Computed values

| crystal | symmetry | case | theory | result |
|---|---|---|---|---|
| LaPdTe | P-6m2 | - | DFT (r2SCAN) | lattice parameter a 4.572 angstrom; unit cell dimension c 4.237 angstrom; ρ$_{calc}$ 8.072 g cm⁻³; mean nearest-neighbour distance 2.888 angstrom |
| orthorhombic Mo9 Nb1 W2 | Immm | ε$_{biax}$ = -1.5% in the (010) plane | DFT (r2SCAN) | lattice parameter a 4.410 angstrom; b lattice parameter 9.066 angstrom; unit cell dimension c 9.355 angstrom; ρ$_{calc}$ 11.76 g cm⁻³; mean nearest-neighbour distance 2.697 angstrom; d$_{min}$(W–first shell) 2.691 angstrom |
| trigonal Mo1 S2 Se2 V1 | P3m1 | 4 GPa | r²SCAN+D3(BJ) | lattice parameter a 3.200 angstrom; unit cell dimension c 11.95 angstrom; ρ$_{calc}$ 5.782 g cm⁻³; mean nearest-neighbour distance 2.402 angstrom; d$_{min}$(Se–first shell) 2.465 angstrom; longest Se bond length in the first coordination shell 2.506 angstrom |
| TeSe2 | C2/m | -1% uniaxial strain along [001] | r²SCAN+D3(BJ) | lattice parameter a 8.136 angstrom; b lattice parameter 3.953 angstrom; unit cell dimension c 5.282 angstrom; ρ$_{calc}$ 5.588 g cm⁻³; mean nearest-neighbour distance 2.542 angstrom; d$_{min}$(Se–first shell) 2.395 angstrom |
| rhombohedral Cd1 Se2 Zn1 | R3m | ε$_{biax}$ = -2% in the (0001) plane | DFT (r2SCAN) | lattice parameter a 4.076 angstrom; unit cell dimension c 20.91 angstrom; ρ$_{calc}$ 5.559 g cm⁻³; mean nearest-neighbour distance 2.489 angstrom; d$_{min}$(Se–first shell) 2.437 angstrom; longest Se bond length in the first coordination shell 2.636 angstrom |
| tetragonal Ba2 O6 Sn1 Zr1 | I4/m | - | DFT (PBEsol) | lattice parameter a 5.866 angstrom; unit cell dimension c 8.297 angstrom; ρ$_{calc}$ 6.753 g cm⁻³; mean nearest-neighbour distance 2.241 angstrom |
| monoclinic Cs4 Ge1 S6 Si1 | Cm | 8 GPa | hybrid DFT (HSE06) | lattice parameter a 12.24 angstrom; b lattice parameter 6.611 angstrom; unit cell dimension c 9.016 angstrom; ρ$_{calc}$ 4.340 g cm⁻³; mean nearest-neighbour distance 2.468 angstrom; d$_{min}$(Ge–first shell) 2.126 angstrom |
| orthorhombic Ag5 Ni1 | Cmmm | - | DFT (r2SCAN) | lattice parameter a 4.054 angstrom; b lattice parameter 11.94 angstrom; unit cell dimension c 3.992 angstrom; ρ$_{calc}$ 10.28 g cm⁻³; mean nearest-neighbour distance 2.776 angstrom; d$_{min}$(Ag–first shell) 2.771 angstrom |
| orthorhombic Ge2 N4 Sn1 | Imma | ε$_{biax}$ = +1.5% in the (010) plane | DFT (r2SCAN) | lattice parameter a 6.092 angstrom; b lattice parameter 6.005 angstrom; unit cell dimension c 8.618 angstrom; ρ$_{calc}$ 6.742 g cm⁻³; mean nearest-neighbour distance 1.976 angstrom; d$_{min}$(N–first shell) 1.908 angstrom |
| SrCa2SSe2 | Immm | - | DFT (r2SCAN) | lattice parameter a 4.220 angstrom; b lattice parameter 5.973 angstrom; unit cell dimension c 12.67 angstrom; ρ$_{calc}$ 3.719 g cm⁻³; mean nearest-neighbour distance 2.952 angstrom; mean nearest-neighbour (NN) distance of strontium for a coordination number of 6 3.037 angstrom |
| orthorhombic As1 In4 P1 Sb2 | Pmm2 | 1.5 GPa | DFT (r2SCAN) | lattice parameter a 4.409 angstrom; b lattice parameter 4.409 angstrom; unit cell dimension c 12.40 angstrom; ρ$_{calc}$ 5.571 g cm⁻³; mean nearest-neighbour distance 2.674 angstrom; d$_{min}$(In–first shell) 2.591 angstrom |
| GeC | P-6m2 | -1% biaxial strain in the (0001) plane | DFT (r2SCAN) | lattice parameter a 3.188 angstrom; unit cell dimension c 10.84 angstrom; ρ$_{calc}$ 5.892 g cm⁻³; mean nearest-neighbour distance 1.877 angstrom; d$_{min}$(C–first shell) 1.609 angstrom; longest C bond length in the first coordination shell 1.971 angstrom |